Simulation summary

compound, symmetry, system, theory, remark, result
rhodium monosilicide, "P2_13, #198", "B20 structure, shear plane (001), shear direction [110], other stress components held at zero", r²SCAN, -, true shear stress (at 1.4% shear strain) 1.44 GPa; true shear stress (at 3.5% shear strain) 3.57 GPa; true shear stress (at 7% shear strain) 6.99 GPa; true shear stress (at 10.5% shear strain) 10.1 GPa; true shear stress (at 14% shear strain) 12.7 GPa; true shear stress (at 17.5% shear strain) 14.8 GPa
hafnium diboride, "P6/mmm, #191", "AlB2 prototype, fully relaxed shear in the (0001)[1-100] slip system", r²SCAN, -, true shear stress (at 21% shear strain) 41.7 GPa
cadmium monosulfide, "F-43m, #216", fully relaxed (111)[1-10] shear deformation, RPBE, -, true shear stress (at 1.4% shear strain) 0.18 GPa; true shear stress (at 3.5% shear strain) 0.44 GPa; true shear stress (at 7% shear strain) 0.87 GPa; true shear stress (at 10.5% shear strain) 1.26 GPa; true shear stress (at 14% shear strain) 1.61 GPa; true shear stress (at 17.5% shear strain) 1.93 GPa
cobalt monoaluminide, "Pm-3m, #221", fully relaxed (110)[1-11] shear deformation, r²SCAN, "run without spin, though a magnetic state lies lower at the highest stress", true shear stress (at 21% shear strain) 15.8 GPa; true shear stress (at 24.5% shear strain) 16.2 GPa; true shear stress (at 28% shear strain) 16.0 GPa; true shear stress (at 31.5% shear strain) 15.4 GPa